Calculated properties

Formula  Case  Functional  Δz of SiCl at 126.26 fs [angstrom]
H-terminated Si(111) (initially one H per surface Si) with 0.9 H atoms per nm² replaced by Cl  recoil ejection of SiCl from the surface, one run with SiCl recoiling as a unit at an initial 9.622 eV along the outward normal, bound to the surface by 3 Si–Si bonds, its Si starting 2.09 Å below the uppermost atom, 1.15 nm² supercell at 0 K  r2SCAN molecular dynamics  3.51